First-principles data

formula, symmetry, system, method, result
ordered In₀.₂Ga₀.₈, P4/nbm, "(100) facet, 11.4 Å film", GGA-PBE, work function 3.96 eV
HfO₆Pb₂Zr, I4/m, -, mBJ, hole mass (harmonic mean over directions) 0.819 m_e